{"formula": "monoclinic Ba3SSe2", "sg": "C2/c", "case": "on the lattice of Pb3SSe2", "xc": "r2SCANh", "theoretical band gap [eV]": 2.35}
{"formula": "trigonal PtNbS2Se2", "sg": "P-3m1", "xc": "BEEF-vdW", "remark": "doubtful: it relaxed to a cell whose proportions differ from the given one's by over 8%", "theoretical band gap [eV]": 0.00}
{"formula": "A15 PdTi3", "xc": "HSE06 hybrid DFT", "theoretical band gap [eV]": 0.00}
{"formula": "rhombohedral BaSiF6", "sg": "R-3", "xc": "vdW-DF3-opt1", "theoretical band gap [eV]": 7.49}
{"formula": "delafossite CuInO2", "sg": "R-3m", "xc": "revM11", "theoretical band gap [eV]": 7.78}
{"formula": "Au2SbAsS4", "sg": "P1", "case": "-1% biaxial strain in the (010) plane", "xc": "DFT (PBEsol)", "theoretical band gap [eV]": 0.68}
{"formula": "CaBi2S4", "sg": "Cmcm", "xc": "DD-r2SCANH+SOC", "theoretical band gap [eV]": 0.89}
{"formula": "orthorhombic AgCuY2Sr2Se6", "sg": "Amm2", "xc": "r2SCAN0", "theoretical band gap [eV]": 3.01}